First-principles data

When substitutional vanadium in diamond cubic Si (charge 0, spin 1/2, about D2d symmetry, nucleus: V with 4 Si at 2.45 to 2.46 Å, part of the defect and with the most spin) is calculated with DFT-HSE06 (remark: transition-metal guests' couplings missed their lab check; the ground state is unsure; sensitive to the k-mesh; the orbital term is left out, and may be large), the smallest-magnitude principal value of the ⁵¹V hyperfine tensor is 38.6 MHz, the middle ⁵¹V HFC tensor eigenvalue (sorted by absolute value) is 38.6 MHz, the principal ⁵¹V hyperfine coupling constant of largest magnitude is -178 MHz and the isotropic hyperfine coupling of vanadium-51 due to core polarisation is -424 MHz.